Calculated properties

compound	symmetry	system	functional	remark	result
methylated amorphous SiO₂ with 2.8 Si-CH₃/nm² and 1.4 OH/nm² (model of SiOCH)	-	methoxytrimethylsilane adsorbed, 1.45 nm² cell	transition-state theory on optB88-vdW//r2SCAN+rVV10	not checked against measurements; one patch of a glass that a learned potential made; the slab may have a lower form	activation energy for molecular desorption from the Arrhenius equation at 250 °C 0.97 eV; common logarithm of k_des in s⁻¹ for the molecularly adsorbed species leaving intact at 150 °C 6.5; common logarithm of k_des in s⁻¹ for the molecularly adsorbed species leaving intact at 250 °C 8.8; common logarithm of k_des in s⁻¹ for the molecularly adsorbed species leaving intact at 350 °C 10.3; common logarithm of k_des in s⁻¹ for the molecularly adsorbed species leaving intact at 450 °C 11.3
amorphous HfO2 with 6.7 OH per nm²	-	reaction O-H* + Hf(MeCp)2Me(OMe) → O-Hf(MeCp)2Me* + MeOH (Hf(MeCp)2Me(OMe) = methoxo(methyl)bis(methylcyclopentadienyl)hafnium) at a full inhibitor layer of trimethoxy(propyl)silane (bound by Si(nPr)(OMe)3 + H* → SiC5H13O2* + CH4O; 2.5 per nm²), less one molecule per cell,, 1.19 nm² cell	optB88-vdW//r2SCAN+rVV10	not checked against measurements; from a constrained structure, not a true saddle; one patch of a glass that a learned potential made; the products lie above the transition state	E_TS − E(separated reactants) 0.30 eV; ΔE_TS, inhibited minus uninhibited surface, each at its best site 1.07 eV
ZrO₂:(Gd,Nb) in the polar Pca2₁ phase, on 12.5% and 12.5% of cation sites respectively	-	stress-free, one quasi-random Zr24Gd4Nb4O64 cell	PBEsol	-	orientationally averaged static dielectric constant, clamped cell 29.7; static dielectric constant for E ∥ a (long axis), clamped cell 24.5; ε_22(0), electronic plus ionic, at fixed strain 32.6; static dielectric tensor component ε_33 at fixed strain, with 3 along the polar axis c 32.2
fluorine substituting for oxygen in amorphous indium gallium zinc oxide (In:Ga:Zn = 1:3:2)	-	at an O site originally bonded to Ga at 1.82 Å, Ga at 1.88 Å, Zn at 1.94 Å, Fermi level at the conduction band minimum, against ½F2 and ½O2	HISS	a learned potential made the glass; not checked against measurements; one site in one model; the ion has left its site, so it's more like an interstitial near a neutral vacancy	formation energy in charge state -1 0.20 eV
a shorted capacitor of polar (Pca21) Hf0.5Zr0.5O2 (111) between Ru(0001) electrodes	-	6 cation planes thick, ordered alloy, hcp Ru strained to fit the film, abrupt single-domain model, polarization counted from cubic fluorite, with Nb in place of all the outermost cations and 1/2 O added for each outermost cation at its top interface, polarized toward the top interface	r2SCAN+rVV10	the same calculation in HSE06 missed its lab check; the film became distorted at an interface	electron SBH at the interface on the tail side of the polarization vector 1.93 eV; φ_Bn at the interface where P points from the film into the electrode 1.79 eV; Schottky barrier for holes Φ_Bp (P away from the contact) 2.72 eV; hole SBH at the interface on the head side of the polarization vector 2.86 eV
pair of neutral Cs and Bi atoms in vacuum	-	lowest electronic state found	scalar-relativistic r2SCAN	-	HOMO energy at 1.5 Å -4.00 eV; HOMO energy at 1.6 Å -3.97 eV; HOMO energy at 1.8 Å -3.89 eV; HOMO energy at 2 Å -3.79 eV; HOMO energy at 2.2 Å -3.68 eV; HOMO energy at 2.4 Å -3.56 eV
gas-phase dissociation imidazole⁺ → C3H3N2 (SMILES C1=CN=C[N]1) + H⁺	-	-	ωB97M-V//ωB97X-D3(BJ)	not checked against measurements	ΔE of dissociation at 0 K 8.85 eV
clean Si(100)-p(2×2) with buckled dimers	-	reaction Si2H6 → SiH3* + SiH3*, 1.18 nm² cell	HSE06-D3(BJ)//r2SCAN+rVV10	not checked against measurements	adsorbed-product state energy with respect to the isolated reactants -2.75 eV
wurtzite GaN containing 8.33 at.% boron relative to total cations	-	(0001) film at +2% biaxial strain, one quasi-random Ga44B4N48 cell, lowest unconstrained path found for polarization reversal in 48 formula units	HSE06 on r2SCAN+rVV10 geometries	-	calculated E_gap (at the transition state) 3.12 eV
the reaction Rh(EtCp)(cod)(g) + 15 NH3(g) → Rh(s) + 15 HCN(g) + 51/2 H2(g)	-	cod: 1,5-cyclooctadiene	rev-vdW-DF2	this method missed its lab check, putting depositions too far uphill	electronic energy change of the reaction, ΔE 33.16 eV; reaction free energy at 200 °C with each gas at 1 bar 11.31 eV; reaction free energy at 300 °C with each gas at 1 bar 7.99 eV; reaction free energy at 400 °C with each gas at 1 bar 4.60 eV
a vacancy of Al at the 180° domain wall on (10-10) in wurtzite AlN	-	the zigzag inversion boundary IDB*, charge -3, one defect per 93 Å² of wall	r2SCAN on r2SCAN+rVV10 geometries	not checked against measurements; uncorrected for its images' field, which can attract the wall	binding energy of the defect to the domain wall, positive for attraction 0.624 eV; absolute energy difference between the two domains 0.000 eV
low-density a-InGaZnO₄ (ρ = 4.75 g/cm³)	-	O atom (bonded to 1 In, 1 Ga and 1 Zn; 2.81 Å from the defect) at interstitial H (charge -1; as H on metal; nearest metals Zn at 1.6 Å, Zn at 1.7 Å, Ga at 3.7 Å, In at 3.8 Å and Zn at 3.9 Å)	r²SCAN	such values missed their lab check; a learned potential made the glass; usually not the lowest form at this charge; includes a lasting rearrangement of the glass	electric quadrupole coupling constant C_Q of the O-17 nucleus 4.77 MHz; asymmetry parameter of the nuclear quadrupole interaction 0.83
amorphous Al2O3 with 7.2 OH per nm², carrying the product of Mo(C6H6)2 → Mo(C6H6)* + C6H6	-	reaction Mo(C6H6)* + H2 → Mo(H2)* + C6H6 (with the co-reactant's H-H bond parted), 1.11 nm² cell, gas at 10 Pa	transition-state theory on optB88-vdW//r2SCAN+rVV10	not checked against measurements; a higher saddle may lie on the way; a lower path may exist; a spin crossing wasn't calculated; an upper limit; its electronic state is in doubt; one patch of a glass that a learned potential made; the adsorbed product is no minimum; the precursor's own reaction is doubtful; the products lie above the transition state; the slab has a lower form	log₁₀ of the net reaction rate per surface site (s⁻¹) at 150 °C, side reactions ignored -9.4; log₁₀ of the net reaction rate per surface site (s⁻¹) at 250 °C, side reactions ignored -6.1; log₁₀ of the net reaction rate per surface site (s⁻¹) at 350 °C, side reactions ignored -3.9; log₁₀ of the net reaction rate per surface site (s⁻¹) at 450 °C, side reactions ignored -2.3
atomic carbon (one atom) on a freestanding monolayer h-BN nanosheet with a single B-site vacancy	-	-	r2SCAN+rVV10	barely checked against measurements	adsorption energy at the most favorable site (isolated-atom reference, positive if exothermic) 13.26 eV
amorphous In-Ga-O with In:Ga = 3:1	-	Ga atom (bonded to 4 O; 3.46 Å from the defect) at an O vacancy (charge 0; the missing O was bonded to 1 In and 2 Ga; nearest metals Ga at 1.5 Å, In at 1.9 Å, Ga at 2.4 Å, Ga at 2.7 Å and Ga at 3.5 Å)	r²SCAN	such values missed their lab check; a learned potential made the glass	⁷¹Ga quadrupole coupling constant (C_Q) -16.6 MHz; asymmetry parameter of the nuclear quadrupole interaction 0.55
H2S adsorbed on Ru(0001), with a quarter layer of O in hcp hollows (2×2)	-	coverage 0.99 per nm², intact	vdW-DF2	-	shortest bond from adsorbate S to surface Ru 2.55 Å
bare copper(111)	-	inhibitor layer of CF3COOH (bound by CF3COOH → C2O2F3* + ½ H2), 1.48 nm² cell	RPBE//r2SCAN+rVV10	r2SCAN+rVV10 missed its lab check on layers' densities and losses	reaction energy per additional molecule on increasing the coverage from 4 to 4.7 nm⁻² 0.65 eV; reaction energy per additional molecule on increasing the coverage from 4.7 to 5.4 nm⁻² 1.94 eV; reaction energy per additional molecule on increasing the coverage from 5.4 to 6.1 nm⁻² 1.10 eV; reaction energy per additional molecule on increasing the coverage from 6.1 to 6.7 nm⁻² 6.02 eV
gaseous Co(CO)(PH3)	-	name: carbonyl(phosphine)cobalt	ωB97M-V//ωB97X-D3(BJ)	not checked against measurements; a ground state's spin is unsure; spin-contaminated; a structure keeps a stray imaginary mode	adiabatic EA 0.01 eV
otherwise H-covered Si(110)	-	reaction Ge2H6(g) → GeH3* + GeH3* (dissociative adsorption) at two bonded surface atoms (bare Ge and bare Ge), 1.25 nm² cell	r2SCAN+rVV10	other bonds change too; the product isn't quite the equation's	zero-point vibrational contribution to the energy of reaction, with the separated reactants as the zero of energy and the product as the final state -0.02 eV
bare molybdenum(110)	-	reaction [C5H7O2]* + Mo(NtBu)2(NMe2)2 → NMe2* + [C5H7O2]Mo(NtBu)2(NMe2)* (Mo(NtBu)2(NMe2)2 = bis(tert-butylimido)bis(dimethylamido)molybdenum) at a full inhibitor layer of acetylacetone (enol) (bound by Hacac → C5H7O2* + ½ H2; 3.3 per nm²), less one molecule per cell,, 1.54 nm² cell, gas at 10 Pa	transition-state theory on r2SCAN+rVV10	not checked against measurements; from a constrained structure, not a true saddle; the product can fall back, so it assumes a further step that takes 1 s; with estimated vibrations	log₁₀ of the net reaction rate per surface site (s⁻¹) at 150 °C, side reactions ignored -19.0; log₁₀ of the net reaction rate per surface site (s⁻¹) at 250 °C, side reactions ignored -19.0; log₁₀ of the net reaction rate per surface site (s⁻¹) at 350 °C, side reactions ignored -19.1
polar orthorhombic (Pca21) ZrO₂ with Y on 6.25% of the cation sites and compensating vacancies on 1.56% of the O sites	-	(001) film at -1% biaxial strain, one quasi-random Zr30Y2O63 cell	LDA	not checked against measurements	calculated E_gap (counting any defect levels) 3.33 eV
Ir	Fm-3m	Mn on Ir's site at the 1/2⟨110⟩ edge dislocation, Burgers vector 1/2⟨110⟩, line along ⟨112⟩, glide plane (111), one defect per 9.4 Å of line	r2SCAN on PBEsol geometries	this method missed its lab check in other metals	defect–dislocation binding energy, positive for attraction 0.35 eV
wz-AlN:Zn,Si with 16.7% Zn and 16.7% Si as percentages of all cation sites	-	stress-free, one quasi-random Al32Zn8Si8N48 cell, single domain	HSE06	not checked against measurements	piezoelectric coefficient e33 1.20 C/m2; piezoelectric coefficient e31 -0.52 C/m2; piezoelectric coefficient e15 -0.31 C/m2; substrate-clamped piezoelectric coefficient (e31,f) -0.86 C/m2
a free-standing (0001) film of 4 cation layers cut from α (corundum, R-3c) Ga2O3	-	indexed on a 5.0 × 5.0 × 13.4 Å cell, bare	r2SCAN+rVV10	not checked against measurements	effective coordination number (ECoN) of cation layer 1, counted from the surface (average of the two surfaces) 4.3; effective coordination number (ECoN) of cation layer 2, counted from the surface (average of the two surfaces) 5.9